{"formula": "MnCo", "sg": "R-3m", "xc": "r2SCAN", "reflectivity at 450 nm [%]": 55, "reflectivity at 550 nm [%]": 56, "reflectivity at 633 nm [%]": 60, "reflectivity at 650 nm [%]": 60}